DFT results

Compound & Space group & System & Functional & Remark & Result \\
\hline
Nb$_5$B$_6$ & #65 & axes labelled so that a is shorter than b & PBEsol & not checked against measurements & electron-phonon coupling parameter 0.301; λ$_{tr}$ along the a axis 0.297; b-axis transport EPC constant 0.310; transport electron-phonon coupling constant λ$_{tr}$ along c 0.310; Allen-Dynes logarithmic average phonon frequency 36.4 meV \\
Y on Al's site in a stack of amorphous Al$_2$O$_3$ between Mo(110) electrodes with 6.2 more O per nm² & - & in the a-Al$_2$O$_3$ dielectric, 8.5 Å from the terminating plane of the electrode at interface 2, first shell of 4 O, density per area 8.9×10¹³ cm⁻² & HSE06 & one site in one model; the defect moves or rebonds away from this site; includes a wider rearrangement of the stack; a hybrid's energy for a metal is a doubtful reference; not checked against measurements & formation energy at the electrode's Fermi level (against hcp Y and fcc Al) 0.03 eV \\